Within DFT-LDA, SiSb2Te4 in R-3m, rhombohedral (remark: doubtful: it includes the strain energy of another functional's geometry) is found to have a formation enthalpy of -0.02 eV per atom. The (11-20) surface of KRhSe2 in R3m (3.8 Å film) was studied in WC, where its workfunction equals 3.53 eV. Within hybrid DFT (HSE06), ordered In0.75Ga0.25P0.5Sb0.5 in R3m, rhombohedral is found to have a DOS within ~0.4 eV of EF of 0.024 states/eV per atom. Within DFT (PBEsol), the (10-10) face of MoHf5N6 in P-62m, hexagonal (13.8 Å slab) is found to have a computed VBM–CBM gap of 0.00 eV. A neutral La vacancy (V_La) in Ni4La2MgSb3 in P-4m2, tetragonal (cell size N_atoms = 30) was studied in DFT (r2SCAN), where its DOS within ~0.4 eV of EF equals 0.586 states/eV per atom. Within DFT (r2SCAN), Co3MoTi2Si3 in Amm2, orthorhombic is found to have a DOS within ~0.4 eV of EF of 0.709 states/eV per atom. Sb substituting for As in Cu3AsSe4 in P-43m (1 in 8) was studied in DFT (PBEsol), where its energy of substitution equals -0.24 eV. Rb2K4SbBi in P-6m2, hexagonal was studied in DFT (PBEsol), where its formation enthalpy equals -0.37 eV per atom. Within DFT (PBEsol), a substitutional Bi impurity at the Sb site (Bi_Sb) (site 3 of 3) in AlGa6As4Sb3 in Cm, monoclinic (1 of 9 replaced) is found to have an energy of substitution of 0.51 eV. The (0001) surface of MnIr2Al4 in R-3m (20.1 Å film) was studied in DFT (r2SCAN), where its total magnetic moment per atom equals 0.45 μ_B/atom. MgBa2P2 in Cmc2_1, orthorhombic was studied in PET-OMat-S (machine-learned potential), where its bulk modulus K equals 36 GPa. Within MACE-MPA-0 (machine-learned potential), Bi2Sn3PdSr3 in P-62m, hexagonal (remark: without LO-TO splitting) is found to have a top zone-centre optical mode of 131 1/cm. Mg substituting for In in CaInGaF6 in P312 (25% Mg) was studied in DFT (PBEsol), where its net magnetic moment of the simulation cell (spin only) equals 1 Bohr magnetons. Within PBEsol+D3(BJ), the (100) surface of Mg2C3 in Pnnm (10.5 Å film) is found to have an ionisation energy of 4.78 eV. The (11-20) surface of SnGe4S2Te3 in R3m (4.1 Å film) was studied in DFT-LDA, where its ionisation energy equals 4.95 eV. Within DFT (PBEsol), the (001) face of Rh5Cr2 in C2/c, monoclinic (16.9 Å slab) is found to have a workfunction of 4.56 eV.